An O atom (bonded to 1 In, 1 Ga and 1 Zn at 1.83 to 2.14 Å) in InGaZnO₄ in the amorphous phase (non-defective cell, melt-quench realization 8) was studied in r²SCAN with semicore states (remark: such values missed their lab check; a learned potential made the glass), where its quadrupole coupling C_Q of ¹⁷O equals 4.72 MHz.